First-principles data

According to r²SCAN, the (001) facet of SrAl<sub>4</sub>O<sub>7</sub> (strontium dialuminate) (space group #15) (terminated by O over O and O) has a depth of empty surface states below the conduction band minimum of 0.35 eV and a mean tensile surface stress (τ<sub>11</sub> + τ<sub>22</sub>)/2 of 1.2 N/m. According to r2SCAN+U, BaPr<sub>2</sub>NiO<sub>5</sub>(011) surface (space group #71) (terminated by half a plane of Ba over O) (remark: 4f levels left out) has a depth of empty surface states below the conduction band minimum of 0.25 eV and a mean tensile surface stress (τ<sub>11</sub> + τ<sub>22</sub>)/2 of 0.6 N/m. At the r2SCAN+U level, the (10-14) surface of MgVO2 (space group R-3m) (ending in MgVO2 over MgVO2) shows a depth of empty surface states below the conduction band minimum of 1.43 eV and a mean tensile surface stress (τ<sub>11</sub> + τ<sub>22</sub>)/2 of 2.9 N/m. At the r²SCAN level, the (100) surface of Sr2CuInO3S (space group P4/nmm) (ending in Sr2CuInO3S over Sr2CuInO3S) shows a depth of empty surface states below the conduction band minimum of 0.76 eV and a mean tensile surface stress (τ<sub>11</sub> + τ<sub>22</sub>)/2 of 0.6 N/m. According to r2SCAN+U, K<sub>2</sub>FeP<sub>2</sub>O<sub>7</sub>(100) surface (space group #113) (terminated by O over K) has a depth of empty surface states below the conduction band minimum of 0.30 eV and a mean tensile surface stress (τ<sub>11</sub> + τ<sub>22</sub>)/2 of 0.6 N/m. According to r²SCAN, the (10-10) surface of YF3 (space group P-3c1) (ending in F over YF, F and F) has a depth of empty surface states below the conduction band minimum of 0.94 eV and a mean tensile surface stress (τ<sub>11</sub> + τ<sub>22</sub>)/2 of 1.9 N/m. At the r²SCAN level, the (010) surface of NaCuF3 (space group P21/c) (ending in F over F and Na) shows a depth of empty surface states below the conduction band minimum of 0.46 eV and a mean tensile surface stress (τ<sub>11</sub> + τ<sub>22</sub>)/2 of 1.1 N/m. According to r2SCAN+rVV10, Ga<sub>2</sub>SiTe(101) surface (space group #122) (terminated by half a plane of Ga over Te) has a depth of empty surface states below the conduction band minimum of 0.24 eV and a mean tensile surface stress (τ<sub>11</sub> + τ<sub>22</sub>)/2 of 1.3 N/m. At the r²SCAN level, BiCuPdS<sub>3</sub>(010) surface (space group #19) (terminated by BiCuPdS<sub>3</sub> over BiCuPdS<sub>3</sub>, pattern: 2 of 2 that end so) shows a depth of empty surface states below the conduction band minimum of 0.23 eV and a mean tensile surface stress (τ<sub>11</sub> + τ<sub>22</sub>)/2 of 0.9 N/m. At the r2SCAN+U level, CaCoTe<sub>2</sub>O<sub>8</sub>(111) surface (space group #65) (terminated by half a plane of CoO<sub>2</sub> over O) shows a depth of empty surface states below the conduction band minimum of 0.76 eV and a mean tensile surface stress (τ<sub>11</sub> + τ<sub>22</sub>)/2 of -0.7 N/m. According to r2SCAN+rVV10, CsAl(NH<sub>2</sub>)<sub>4</sub>(100) surface (space group #85) (terminated by H over NH) has a depth of empty surface states below the conduction band minimum of 0.42 eV and a mean tensile surface stress (τ<sub>11</sub> + τ<sub>22</sub>)/2 of 0.2 N/m. At the r2SCAN+rVV10 level, the (110) surface of C20H12FeN8Pd (space group P-1) (ending in N (out of C2HN) over H, H, C2H (out of C2HN) and C) shows a depth of empty surface states below the conduction band minimum of 0.18 eV and a mean tensile surface stress (τ<sub>11</sub> + τ<sub>22</sub>)/2 of 0.1 N/m. At the r2SCAN+rVV10 level, the (100) surface of Sr2ZnAsP (space group Cmc21) (ending in Sr2ZnAsP over Sr2ZnAsP) shows a depth of empty surface states below the conduction band minimum of 0.10 eV and a mean tensile surface stress (τ<sub>11</sub> + τ<sub>22</sub>)/2 of 0.0 N/m. At the r²SCAN level, beta-boron trioxide(110) surface (space group #36) (terminated by BO over O) shows a depth of empty surface states below the conduction band minimum of 1.90 eV and a mean tensile surface stress (τ<sub>11</sub> + τ<sub>22</sub>)/2 of -1.4 N/m. At the r²SCAN level, triclinic copper(II) tungstate(001) surface (terminated by O over CuO) shows a depth of empty surface states below the conduction band minimum of 0.27 eV and a mean tensile surface stress (τ<sub>11</sub> + τ<sub>22</sub>)/2 of 1.3 N/m. According to r²SCAN, chalcopyrite CuBS<sub>2</sub>(110) surface (terminated by S over CuB) has a depth of empty surface states below the conduction band minimum of 0.43 eV and a mean tensile surface stress (τ<sub>11</sub> + τ<sub>22</sub>)/2 of 1.5 N/m. At the r2SCAN+U level, inverse spinel nickel aluminum oxide(110) surface (space group #91) (terminated by half a plane of Al over Ni<sub>2</sub>Al<sub>2</sub>O<sub>6</sub>) shows a depth of empty surface states below the conduction band minimum of 1.18 eV and a mean tensile surface stress (τ<sub>11</sub> + τ<sub>22</sub>)/2 of 3.5 N/m. According to r²SCAN, the (001) facet of Bi<sub>2</sub>B<sub>8</sub>O<sub>15</sub> (bismuth octaborate) (space group #2) (terminated by O over BiB<sub>2</sub>O<sub>3</sub>) has a depth of empty surface states below the conduction band minimum of 0.84 eV and a mean tensile surface stress (τ<sub>11</sub> + τ<sub>22</sub>)/2 of -0.6 N/m. According to r2SCAN+U, MnVSbO<sub>6</sub>(001) surface (space group #60) (terminated by O over O and O) has a depth of empty surface states below the conduction band minimum of 0.26 eV and a mean tensile surface stress (τ<sub>11</sub> + τ<sub>22</sub>)/2 of 1.9 N/m. According to r2SCAN+U, MgZnCoF<sub>6</sub>(10-10) surface (space group #163) (terminated by ZnCoF<sub>4</sub> over Mg<sub>2</sub>F<sub>4</sub>) has a depth of empty surface states below the conduction band minimum of 0.59 eV and a mean tensile surface stress (τ<sub>11</sub> + τ<sub>22</sub>)/2 of 1.2 N/m. According to r²SCAN, the (001) surface of PN2H (space group P212121) (ending in N over H) has a depth of empty surface states below the conduction band minimum of 0.67 eV and a mean tensile surface stress (τ<sub>11</sub> + τ<sub>22</sub>)/2 of -0.2 N/m. According to r²SCAN, Eu<sub>2</sub>GeB<sub>2</sub>O<sub>8</sub>(100) surface (space group #60) (terminated by O over B) has a depth of empty surface states below the conduction band minimum of 0.17 eV and a mean tensile surface stress (τ<sub>11</sub> + τ<sub>22</sub>)/2 of 2.2 N/m. According to r2SCAN+U, Zn<sub>2</sub>MnTa<sub>2</sub>O<sub>8</sub>(010) surface (space group #15) (terminated by 2 O over Zn<sub>2</sub>MnO<sub>2</sub> (out of Zn<sub>2</sub>MnTa<sub>2</sub>O<sub>2</sub>), 2 Ta (out of Zn<sub>2</sub>MnTa<sub>2</sub>O<sub>2</sub>) and 4 O) has a depth of empty surface states below the conduction band minimum of 0.82 eV and a mean tensile surface stress (τ<sub>11</sub> + τ<sub>22</sub>)/2 of 0.8 N/m. According to r²SCAN, AgBSe<sub>2</sub>(102) surface (space group #122) (terminated by Se over Ag<sub>2</sub>B<sub>2</sub>Se<sub>2</sub>) has a depth of empty surface states below the conduction band minimum of 0.71 eV and a mean tensile surface stress (τ<sub>11</sub> + τ<sub>22</sub>)/2 of 0.6 N/m.